{"compound": "gas-phase reaction Ti(SiMe3)4 → Ti(SiMe3)3 + SiMe3", "method": "PBE0-D3(BJ)", "d_reactant(Ti-Si), leaving ligand [angstrom]": 2.682, "total Wiberg-Mayer bond order to the leaving ligand": 0.73, "relaxed force constant of the dissociating bond [N/m]": 92, "atoms-in-molecules (AIM) charge on the leaving ligand in the reactant [e]": -0.46, "bond snapping energy (electronic, unrelaxed fragments) [kJ mol⁻¹]": 209}